Computed values

Q: What does r2SCAN+rVV10 shifted to the HSE06 gap give for Tl2CuSbS4 (I-4)?
A: The n(E ⊥ c) at 589 nm is 3.76 and the n$_{c}$(589 nm) is 3.52.

Task: estimate the r2SCAN+U shifted to the HSE06 gap result for CaFeF$_{4}$ (I4/mcm, no. 140).
Answer: n(E ⊥ c) at 589 nm 1.53 and n$_{c}$(589 nm) 1.52

Task: estimate the r2SCAN shifted to the HSE06 gap result for Sr$_{11}$Os$_{4}$O$_{24}$ (C2/c, no. 15).
Answer: RI at 589 nm (vibration direction 3° from a) 2.09, real part of the refractive index for E ∥ b at 589 nm 2.29 and refractive index at 589 nm for light polarized nearly perpendicular to the ab plane 2.37

Task: estimate the r2SCAN+rVV10 shifted to the HSE06 gap result for C$_{22}$H$_{32}$MnN$_{12}$O$_{10}$ (P$\bar{1}$, no. 2).
Answer: real part of the refractive index at 589 nm with the electric field 49° off the b axis 1.47, refractive index (589 nm, 38° from c) 1.81 and RI at 589 nm (vibration direction 47° from a) 1.87

Task: estimate the r2SCAN shifted to the HSE06 gap result for Ca$_{2}$YRuO$_{6}$ (Pc, no. 7).
Answer: RI at 589 nm (vibration direction 54° from a) 2.24, refractive index (589 nm, 19° from c) 2.31 and real part of the refractive index for E ∥ b at 589 nm 2.32

Task: estimate the r2SCAN+rVV10 shifted to the HSE06 gap result for C3H12BN (P21/c).
Answer: refractive index at 589 nm nearly normal to the bc plane 1.53, real part of the refractive index for E ∥ b at 589 nm 1.55 and refractive index (589 nm, 5° from c) 1.56

Q: What does r2SCAN+U shifted to the HSE06 gap give for Ce3NbO7 (Cmcm)?
A: The refractive index at 589 nm for light polarized along a is 2.21, the real part of the refractive index for E ∥ b at 589 nm is 2.22 and the n$_{c}$(589 nm) is 2.28.

Task: estimate the r2SCAN shifted to the HSE06 gap result for Na$_{2}$PtH$_{8}$ (C2/m, no. 12).
Answer: refractive index at 589 nm nearly normal to the bc plane 1.83, real part of the refractive index for E ∥ b at 589 nm 1.88 and refractive index (589 nm, 3° from c) 1.91

Q: What does r2SCAN+rVV10 shifted to the HSE06 gap give for NaLiB2N2H10 (P-1)?
A: The refractive index (589 nm, 31° from c) is 1.57, the real part of the refractive index at 589 nm with the electric field 52° off the b axis is 1.58 and the RI at 589 nm (vibration direction 38° from a) is 1.59.

Q: What does r2SCAN+rVV10 shifted to the HSE06 gap give for Cs$_{2}$TlCl$_{5}$ (Pnma, no. 62)?
A: The refractive index at 589 nm for light polarized along a is 1.88, the real part of the refractive index for E ∥ b at 589 nm is 1.88 and the n$_{c}$(589 nm) is 1.90.

Task: estimate the r2SCAN shifted to the HSE06 gap result for MgAs$_{2}$Se$_{4}$ (C2/m, no. 12).
Answer: refractive index at 589 nm nearly normal to the bc plane 4.23, refractive index (589 nm, 3° from c) 5.34 and real part of the refractive index for E ∥ b at 589 nm 5.88

Task: estimate the r2SCAN+rVV10 shifted to the HSE06 gap result for Na4AgAt5 (R-3m).
Answer: n(E ⊥ c) at 589 nm 2.22 and n$_{c}$(589 nm) 2.20

Task: estimate the r2SCAN shifted to the HSE06 gap + SOC result for Ga$_{2}$Po$_{5}$ (I4/m, no. 87).
Answer: n(E ⊥ c) at 589 nm 3.29 and n$_{c}$(589 nm) 4.00

Task: estimate the r2SCAN+U shifted to the HSE06 gap result for Hg$_{2}$Mn$_{3}$O$_{8}$ (C2/m, no. 12).
Answer: refractive index at 589 nm nearly normal to the bc plane 2.61, real part of the refractive index for E ∥ b at 589 nm 2.68 and refractive index (589 nm, 8° from c) 2.75

Task: estimate the r2SCAN shifted to the HSE06 gap result for Ag2TaV2Se6 (C2/m).
Answer: real part of the refractive index at 589 nm with the electric field 44° off the b axis 2.84, RI at 589 nm (vibration direction 44° from a) 2.93 and refractive index (589 nm, 5° from c) 3.39

Task: estimate the r2SCAN+rVV10 shifted to the HSE06 gap result for AlPSe$_{4}$ (C2/c, no. 15).
Answer: refractive index (589 nm, 43° from c) 2.38, RI at 589 nm (vibration direction 17° from a) 2.42 and real part of the refractive index for E ∥ b at 589 nm 2.64

Task: estimate the r2SCAN+rVV10 shifted to the HSE06 gap result for Cs$_{2}$GdTbTe$_{4}$ (P$\bar{3}$m1, no. 164).
Answer: n(E ⊥ c) at 589 nm 2.88 and n$_{c}$(589 nm) 2.66

Q: What does r2SCAN+rVV10 shifted to the HSE06 gap give for Na$_{4}$Sr$_{2}$GeP$_{4}$ (Cc, no. 9)?
A: The RI at 589 nm (vibration direction 20° from a) is 2.84, the refractive index (589 nm, 21° from c) is 2.93 and the real part of the refractive index for E ∥ b at 589 nm is 2.94.

Q: What does r2SCAN shifted to the HSE06 gap give for Ag$_{2}$PdCr$_{2}$S$_{6}$ (C2/m, no. 12)?
A: The n$_{c}$(589 nm) is 3.43, the real part of the refractive index for E ∥ b at 589 nm is 3.77 and the refractive index n at 589 nm for polarisation normal to (100) is 3.97.

Q: What does r2SCAN shifted to the HSE06 gap give for KNa$_{7}$Pb$_{2}$O$_{7}$ (P2$_{1}$/c, no. 14)?
A: The RI at 589 nm (vibration direction 18° from a) is 1.98, the real part of the refractive index for E ∥ b at 589 nm is 1.99 and the refractive index (589 nm, 18° from c) is 2.00.

Q: What does r2SCAN+rVV10 shifted to the HSE06 gap give for Sc$_{2}$SnTe$_{4}$ (C2/m, no. 12)?
A: The refractive index (589 nm, 14° from c) is 4.20, the RI at 589 nm (vibration direction 11° from a) is 4.55 and the real part of the refractive index for E ∥ b at 589 nm is 5.13.

Task: estimate the r2SCAN+rVV10 shifted to the HSE06 gap result for BaHgSnS4 (Ama2).
Answer: refractive index at 589 nm for light polarized along a 2.40, real part of the refractive index for E ∥ b at 589 nm 2.42 and n$_{c}$(589 nm) 2.62

Task: estimate the r2SCAN shifted to the HSE06 gap result for La2MoO4(SeO3)2 (P-1).
Answer: RI at 589 nm (vibration direction 59° from a) 1.97, real part of the refractive index at 589 nm with the electric field 31° off the b axis 2.01 and refractive index (589 nm, 33° from c) 2.02

Q: What does r2SCAN shifted to the HSE06 gap give for Ca$_{4}$YO(BO$_{3}$)$_{3}$ (Cm, no. 8)?
A: The refractive index (589 nm, 19° from c) is 1.71, the real part of the refractive index for E ∥ b at 589 nm is 1.73 and the RI at 589 nm (vibration direction 30° from a) is 1.74.
Experimentally, Ca4YO(BO3)3 (Cm) has a refractive index of 1.6844 (single crystal, at 1061 nm, least principal value, Nd-doped).

Q: What does r2SCAN+rVV10 shifted to the HSE06 gap give for Na$_{2}$PaU$_{2}$Se$_{6}$ (C2/m, no. 12)?
A: The real part of the refractive index for E ∥ b at 589 nm is 1.96, the RI at 589 nm (vibration direction 7° from a) is 2.06 and the refractive index at 589 nm for light polarized nearly perpendicular to the ab plane is 2.33.

Task: estimate the r2SCAN+U+rVV10 shifted to the HSE06 gap result for Ni(OH)Cl (R3m, no. 160).
Answer: n(E ⊥ c) at 589 nm 1.90 and n$_{c}$(589 nm) 1.88

Q: What does r2SCAN shifted to the HSE06 gap give for NaLiInF$_{5}$ (C2/c, no. 15)?
A: The refractive index (589 nm, 4° from c) is 1.39, the real part of the refractive index for E ∥ b at 589 nm is 1.40 and the refractive index at 589 nm nearly normal to the bc plane is 1.41.

Task: estimate the r2SCAN+rVV10 shifted to the HSE06 gap result for C34H18O20Sr5 (P-1).
Answer: real part of the refractive index at 589 nm with the electric field 22° off the b axis 1.67, RI at 589 nm (vibration direction 37° from a) 1.80 and refractive index at 589 nm for light polarized nearly perpendicular to the ab plane 1.89

Task: estimate the r2SCAN shifted to the HSE06 gap result for Cs$_{3}$SbBr$_{2}$F$_{6}$ (C2/m, no. 12).
Answer: refractive index at 589 nm for light polarized along a 1.47, real part of the refractive index for E ∥ b at 589 nm 1.48 and n$_{c}$(589 nm) 1.49

Task: estimate the r2SCAN+U shifted to the HSE06 gap result for ZnMoF6 (R-3).
Answer: n(E ⊥ c) at 589 nm 1.63 and n$_{c}$(589 nm) 1.66

Q: What does r2SCAN shifted to the HSE06 gap give for MgGa$_{2}$SiN$_{4}$ (I$\bar{4}$2m, no. 121)?
A: The n(E ⊥ c) at 589 nm is 2.15 and the n$_{c}$(589 nm) is 2.17.

Task: estimate the r2SCAN+U shifted to the HSE06 gap result for CuV$_{6}$O$_{15}$ (P1, no. 1).
Answer: RI at 589 nm (vibration direction 5° from a) 2.23, real part of the refractive index at 589 nm with the electric field 34° off the b axis 2.56 and refractive index (589 nm, 50° from c) 3.28